{"formula": "Ir3Te4Se2", "sg": "P-1", "xc": "r²SCAN", "ΔHf [eV/atom]": -0.33}
{"formula": "Ba2MnH7", "sg": "Imm2", "xc": "r²SCAN", "density ρ [g/cm^3]": 4.23, "signed distance to the hull of all other phases (positive above) [meV per atom]": 19, "E_coh [eV/atom]": 2.78}